Crystal & Symmetry & System & Functional & Remark & Result \\
\hline
Sr2AgZn & P4/mmm & (110) surface, 10.9 Å film & DFT-HSE06 & - & calculated energy gap 0.00 eV \\
OSr2Te & Cmcm, no. 63 & - & GAM & - & E_f -1.80 eV atom⁻¹ \\
Pd3Se4 & C2/m, no. 12 & - & r2SCAN+D3(BJ) & - & N(E) within ~0.2 eV of EF 0.428 states/eV per atom \\
Pt3S8Sn & P-3m1, no. 164 & - & PET-MAD-S 1.6+D3(BJ) (machine-learned potential) & - & E_f -0.56 eV atom⁻¹ \\
BiISr2 & - & (11-20) slab, ~10 Å thick, indexed on the ordered crystal's axes, outermost Bi replaced by Sb & DFT-r2SCAN & - & VBM depth below vacuum 3.76 eV \\
Al7Zn2 & P-31m, no. 162 & - & DFT-r2SCAN & - & length of lattice vector a 4.852 Å; lattice parameter c 6.934 Å; ρ_calc 3.754 g/cc; average distance from each atom to its closest neighbor 2.798 Å; closest atom–atom distance 2.796 Å \\
Rh3Sn & P6_3/mmc, no. 194 & neutral Sn-on-Rh antisite defect, 24-site supercell, μ_Sn at the Sn-rich limit & SOGGA & doubtful: it includes the strain energy of another functional's geometry & formation enthalpy -0.71 eV \\
HfSe2SnTe2 & P3m1, no. 156 & substitutional I on the Te site (next to 3 Sn), site fraction 1/8 & r2SCAN+D3(BJ) & - & N(E) within ~0.4 eV of EF 0.213 states/eV per atom \\
β-HNSr & - & (110) surface, film thickness 10.4 Å & DFT-PBEsol & - & electron affinity 1.54 eV \\
Sr2MgPd3Ge4 & P-4m2 & neutral Mg-on-Ge antisite (site 1 of 3), 30-atom cell, from the pure elements & DFT-r2SCAN & - & formation enthalpy -0.22 eV \\
scandium(III) sulfide & - & substitutional Bi on the S site (3-fold site) in a sheet, site fraction 1/21 & DFT-HSE06 & - & calculated maximum bandgap in the neighbourhood of the Fermi energy 0.873 eV; calculated energy of the lowest unoccupied state relative to the highest occupied state 0.667 eV; total magnetic moment per cell 1 Bohr magnetons; largest atomic spin magnetic moment 0.361 Bohr magnetons \\
L12 Ni3Ge & Pm-3m & Au substituting for Ni, 4.17% Au & DFT-HSE06 & - & N(E) within ~0.4 eV of EF 0.296 states/eV per atom \\
B4HfTi & I-4m2, no. 119 & (100) surface, film thickness 8.0 Å & DFT (LDA) & - & vacuum work function 4.82 eV \\
Al5PRu6 & Immm, no. 71 & (001) surface, film thickness 12.5 Å & DFT-HSE06 & - & vacuum work function 4.74 eV \\
C4HfNb2V & I4/mmm, no. 139 & - & DFT (LDA) & - & N(E) within ~0.4 eV of EF 0.429 states/eV per atom \\
chalcopyrite cadmium silicon arsenide & - & substitutional Ni on the Si site, site fraction 1/10 & DFT-HSE06 & doubtful: it includes the strain energy of another functional's geometry & substitutional energy 2.07 eV \\